Simulation summary

Task: estimate the RPBE at r2SCAN's lattice result for a vacancy of Te next to interstitial H in ZnTe in F-43m (charge +1, C2v symmetry).
Answer: mean distance from H to 2 Zn neighbours (for the defect's H, 64-site cell, one k-point) 1.789 Å

Task: estimate the r2SCAN result for an O atom (bonded to 2 Ga and 1 Zn; 3.94 Å from the defect) at an O vacancy holding two H (charge +2; as one H on metal and a hydroxyl; the missing O was bonded to 3 Ga; nearest metals Ga at 1.8 Å, Ga at 2.0 Å, Ga at 2.2 Å, Ga at 3.1 Å and Zn at 3.6 Å) in amorphous Ga-Zn-O with Ga:Zn = 5:1 (remark: not checked against measurements; a learned potential made the glass; without the cell's charged background, about 0.2 eV higher per unit of positive charge; with the core hole its sign may differ).
Answer: initial-state O 1s binding-energy shift (relative to its element's mean in the defect-free film) 0.02 eV and initial-state O 1s binding-energy shift (relative to the same atom without the defect) -0.04 eV

Q: What does r2SCAN give for Sc,Mo co-doped antipolar orthorhombic Pbca ZrO2 with 12.5% Sc and 6.25% Mo on the cation sites (stress-free, one quasi-random Zr26Sc4Mo2O64 cell) (remark: not checked against measurements)?
A: The shortest edge of the pseudocubic cell is 5.030 Å, the middle edge of the pseudocubic cell is 5.081 Å and the longest edge of the pseudocubic cell is 5.253 Å.

Task: estimate the r2SCAN result for Ga solute at the Σ7(21-30)[0001] STGB in hcp Ru (one solute atom per 0.61 nm²) (remark: only its sign was checked against measurements; the host has moments that may be an artifact).
Answer: Rice-Wang change in the work of separation per solute atom (negative if embrittling) (solute at its most stable site on either fracture surface) -1.08 eV and change in the work of separation per area (solute at its most stable site on either fracture surface) -0.28 J/m²

Q: What does DD-PBE0 on HSE06 geometries give for the nitrogen–scandium complex (N_i–Sc_Ga) in wurtzite GaN in P63mc (charge +2, spin 1/2, about Cs symmetry, nucleus: Ga with 4 N at 1.89 to 2.04 Å, 2.04 Å from the atom with the most spin, mean of 2 alike)?
A: The quadrupole coupling eQVzz/h of ⁶⁹Ga is 67.7 MHz and the net spin on the atom (in its Voronoi cell) is 0.034 electrons.

Q: What does r2SCAN+rVV10//rev-vdW-DF2 give for the reaction CH3CH(CH3)OH* → CH3CH(CH3)O* + H* on Ir(111) precovered with 1.9 (Cp) per nm² (1.61 nm² cell) (remark: the same calculation in rev-vdW-DF2 missed its lab check on clean surfaces' barriers; the layer has a lower arrangement that the search missed; it binds differently on the clean surface; the clean surface's cell may differ in width)?
A: The energy of the transition state less that on the clean surface, both relative to the gas is 0.10 eV.

Task: estimate the PBEsol ΔSCF on r2SCAN+rVV10 geometries result for an N atom (in C4H13N2Si; bonded to 2 C and Si; one of 2 alike) of the adsorbed product of the step Si-H* + SiH(NMe2)3 → Si-SiH(NMe2)2* + HNMe2 on Si0.5Ge0.5(100)-(2×1), with one H on each dimer atom (coverage 0.82 per nm²) (remark: its lab check passed, but had no case like this; one random arrangement of the alloy; the product may have lower forms).
Answer: core-level N 1s binding energy (from the vacuum level of the adsorbate-free surface, calibrated to one measured line) 402.99 eV

Q: What does HSE06-D3(BJ)//r2SCAN+rVV10 give for the reaction AsH3(g) → AsH2* + H* (dissociative adsorption; AsH2 goes to the In atom and H to the As atom) at a threefold atom at the trench's edge and the dimer atom that it bears (bare In and bare As) on adsorbate-free InAs(001)-β2(2×4) (2.96 nm² cell) (remark: not checked against measurements)?
A: The adsorption energy before reaction (negative if bound) is -0.75 eV and the reaction energy (from the separated reactants to the product) is -1.05 eV.